orthorhombic-I HfO2 (space group Pbca) was studied in MACE-MPA-0+D3(BJ) (machine-learned potential), where its energy relative to the P21/c structure equals 7.80 meV/atom.
Within LAK, FeTaO4 (space group Cmmm) (remark: not the ground state; doubtful: it includes the strain energy of another functional's geometry) is found to have an energy relative to the P21/c structure of -2.58 meV/atom.
cubic ZrO2 was studied in DFT (PBE) (remark: doubtful: it includes the strain energy of another functional's geometry), where its energy relative to the P21/c structure equals 66.35 meV/atom.
HfZrO4 (space group Cmmm) was studied in DFT (PBEsol), where its energy relative to the P21/c structure equals 0.32 meV/atom.